First-principles data

InAgMg (#216) by LDA -> bulk modulus B 67 GPa
LiY2Sb4 (#115) by PET-OMAD-S (machine-learned potential) -> bulk modulus B 57 GPa
GaZnPdBa (#160) by PET-MAD-S 1.6 (machine-learned potential) -> bulk modulus B 54 GPa
ZnAu2Pd2 (#139) by PBEsol -> bulk modulus B 177 GPa
Zn2RhSc3 (#123) by PET-OMat-S (machine-learned potential) -> bulk modulus B 88 GPa
BaCdH2O2At2 (Cm) by PET-MAD-S 1.6+D3(BJ) (machine-learned potential) -> bulk modulus B 20 GPa
SnInAu2Sb2 (#160) by PBEsol -> bulk modulus B 80 GPa
Cs4KH5 (R-3m) by PBEsol -> bulk modulus B 11 GPa
Cd3MgSe4 (#215) by r2SCAN -> bulk modulus B 52 GPa
PtPdSr2 (#160) by PET-MAD-S 1.6 (machine-learned potential) -> bulk modulus B 31 GPa
Au2RhHf (#123) by HISS -> bulk modulus B 196 GPa
TiNbGe4 (F222) by PET-OMAD-S (machine-learned potential) -> bulk modulus B 131 GPa
Zr2AuCu (I4/mmm) by PBEsol -> bulk modulus B 132 GPa
Zn2CdSeTe2 (#156) by PBEsol -> bulk modulus B 49 GPa
Au5Y (#191) by HSE06 -> bulk modulus B 123 GPa
InLa2CaS (#123) by HSE06 -> bulk modulus B 50 GPa